Within a collision-limit estimate on PBE0-D3(BJ), the gas-phase reaction Hf(OSiMe3)4 → Hf(OSiMe3)3 + OSiMe3 (remark: not checked against measurements) is found to have an upper bound on log10(k∞/s⁻¹) at 200 °C of -41.4, an upper bound on log10(k∞/s⁻¹) at 300 °C of -30.5 and an upper bound on log10(k∞/s⁻¹) at 400 °C of -22.8.
the gas-phase reaction InFCl2 → InCl2 + F was studied in a collision-limit estimate on ωB97M-V//PBE0-D3(BJ) (remark: not checked against measurements), where its upper bound on log10(k∞/s⁻¹) at 200 °C equals -31.4, its upper bound on log10(k∞/s⁻¹) at 300 °C equals -23.0 and its upper bound on log10(k∞/s⁻¹) at 400 °C equals -17.1.
the gas-phase reaction Hf(NMe2)3(OSiH3) → Hf(NMe2)3 + OSiH3 was studied in a collision-limit estimate on r2SCAN-D4//PBE0-D3(BJ) (remark: not checked against measurements), where its upper bound on log10(k∞/s⁻¹) at 200 °C equals -43.6, its upper bound on log10(k∞/s⁻¹) at 300 °C equals -32.7 and its upper bound on log10(k∞/s⁻¹) at 400 °C equals -25.0.
Within a collision-limit estimate on CCSD(T)//PBE0-D3(BJ), the gas-phase reaction As(SiMe3)Cl2 → AsCl2 + SiMe3 (remark: not checked against measurements) is found to have an upper bound on log10(k∞/s⁻¹) at 200 °C of -10.5, an upper bound on log10(k∞/s⁻¹) at 300 °C of -5.3 and an upper bound on log10(k∞/s⁻¹) at 400 °C of -1.7.
Within a collision-limit estimate on PBE0-D3(BJ), the gas-phase reaction SiH3(OMe) → SiH3 + OMe (remark: not checked against measurements) is found to have an upper bound on log10(k∞/s⁻¹) at 200 °C of -29.2, an upper bound on log10(k∞/s⁻¹) at 300 °C of -21.0 and an upper bound on log10(k∞/s⁻¹) at 400 °C of -15.2.
the gas-phase reaction Ge2H6 → GeH2(GeH3) + H was studied in a collision-limit estimate on PBE0-D3(BJ) (remark: not checked against measurements), where its upper bound on log10(k∞/s⁻¹) at 200 °C equals -19.0, its upper bound on log10(k∞/s⁻¹) at 300 °C equals -12.6 and its upper bound on log10(k∞/s⁻¹) at 400 °C equals -8.1.
the gas-phase reaction AlBr3(CO) → AlBr3 + CO was studied in a collision-limit estimate on r2SCAN-D4//PBE0-D3(BJ) (remark: not checked against measurements), where its upper bound on log10(k∞/s⁻¹) at 200 °C equals 11.2, its upper bound on log10(k∞/s⁻¹) at 300 °C equals 12.2 and its upper bound on log10(k∞/s⁻¹) at 400 °C equals 13.0.
the gas-phase reaction W(NtBu)2F2 → W(NtBu)2F + F was studied in a collision-limit estimate on ωB97M(2)//PBE0-D3(BJ) (remark: not checked against measurements), where its upper bound on log10(k∞/s⁻¹) at 200 °C equals -43.9, its upper bound on log10(k∞/s⁻¹) at 300 °C equals -33.0 and its upper bound on log10(k∞/s⁻¹) at 400 °C equals -25.4.
Within a collision-limit estimate on ωB97M-V//PBE0-D3(BJ), the gas-phase reaction Te(NMe2)2 → Te(NMe2) + NMe2 (remark: not checked against measurements) is found to have an upper bound on log10(k∞/s⁻¹) at 200 °C of 1.0, an upper bound on log10(k∞/s⁻¹) at 300 °C of 4.3 and an upper bound on log10(k∞/s⁻¹) at 400 °C of 6.5.
Within a collision-limit estimate on ωB97M-V//PBE0-D3(BJ), the gas-phase reaction Re(CO)5 → Re(CO)4 + CO (remark: not checked against measurements) is found to have an upper bound on log10(k∞/s⁻¹) at 200 °C of -4.1, an upper bound on log10(k∞/s⁻¹) at 300 °C of -0.2 and an upper bound on log10(k∞/s⁻¹) at 400 °C of 2.6.
the gas-phase reaction Rh(allyl)(cod) → Rh(cod) + allyl (cod: 1,5-cyclooctadiene) was studied in a collision-limit estimate on CCSD(T)//PBE0-D3(BJ) (remark: not checked against measurements; the program warned about an electronic state), where its upper bound on log10(k∞/s⁻¹) at 200 °C equals -16.3, its upper bound on log10(k∞/s⁻¹) at 300 °C equals -10.0 and its upper bound on log10(k∞/s⁻¹) at 400 °C equals -5.5.
the gas-phase reaction HfCl4(NMe3) → HfCl4 + NMe3 was studied in a collision-limit estimate on CCSD(T)//PBE0-D3(BJ) (remark: not checked against measurements), where its upper bound on log10(k∞/s⁻¹) at 200 °C equals 7.0, its upper bound on log10(k∞/s⁻¹) at 300 °C equals 9.0 and its upper bound on log10(k∞/s⁻¹) at 400 °C equals 10.4.